{"formula": "glassy InGaZnO4", "case": "O atom (bonded to 2 In, 1 Ga and 1 Zn; to 1 In, 1 Ga and 2 Zn without the defect; 2.80 Å from the defect) at interstitial H (charge +1; as a hydroxyl; nearest metals Zn at 2.4 Å, Zn at 2.5 Å, Zn at 2.6 Å, In at 2.7 Å and Zn at 2.9 Å)", "xc": "HSE06 on r2SCAN geometries", "remark": "such values missed their lab check; a learned potential made the glass; includes a lasting rearrangement of the glass", "¹⁷O NMR quadrupolar coupling parameter C_Q [MHz]": 3.07}